First-principles data

When SbAsAg2Se4 (P2/m) is calculated with LDA (remark: doubtful: it includes the strain energy of another functional's geometry), the energy of mixing from SbAgSe2 and AsAgSe2 in the R-3m structure is 10.90 meV/atom. When SbAs3Ag4Se8 (R-3m, no. 166) is calculated with HSE06 (remark: doubtful: it includes the strain energy of another functional's geometry), the energy of mixing from SbAgSe2 and AsAgSe2 in the R-3m structure is 10.26 meV/atom.